According to HISS, the (100) surface of In2Ga3As2Sb3 in Imm2 (4.3 Å film) (remark: doubtful: it includes the strain energy of another functional's geometry) has a surface energy of 0.46 J/m².

According to HSEsol, the (100) facet of dicalcium cuprate (Ca2CuO3) in Immm (film thickness 4.8 Å) (remark: doubtful: it includes the strain energy of another functional's geometry) has a surface energy of 1.81 J/m².

According to SevenNet-0 (machine-learned potential), the (010) surface of RbSr2TaO5 in Immm (9.4 Å film) has a surface energy of 0.95 J/m².

According to PBEsol+SOC, a MnCoS3(010) slab in P2_1/m (film thickness 6.5 Å) (remark: doubtful) has a surface energy of 0.78 J/m².